DFT results

r²SCAN run on InGaZnO4 with an amorphous structure, Ga atom (bonded to 4 O; to 5 O without the defect; 2.51 Å from the defect) at interstitial H (charge -1; as a hydroxyl; nearest metals Zn at 2.4 Å, Ga at 2.5 Å, Ga at 2.5 Å, In at 2.7 Å and Zn at 3.2 Å) (remark: not checked against measurements; a learned potential made the glass; metals trap two of the electrons, and in HSE06 such forms are almost never as stable as charge +1; includes a lasting rearrangement of the glass; without the cell's charged background, about 0.2 eV higher per unit of positive charge; with the core hole its sign may differ) finished: initial-state ΔBE(Ga 1s) vs. the Ga mean in the defect-free film = 0.02 eV, defect-induced initial-state shift in the Ga 1s binding energy of the same atom = -0.11 eV